Compound & Symmetry & Functional & Electron occupation of the 5p subshell per barium atom & Ba 5p-band center vs. E$_{F}$ (occupied states) [eV] & Electron occupation of the 5d subshell per iridium atom & Ir 5d-band center vs. E$_{F}$ (occupied states) [eV] & Electron occupation of the 4d subshell per silver atom & Ag 4d-band center vs. E$_{F}$ (occupied states) [eV] \\
\hline
Ba6IrAg2Au & P21/c & r2SCAN & 6.0 & -14.20 & 8.9 & -1.94 & 9.9 & -4.74 \\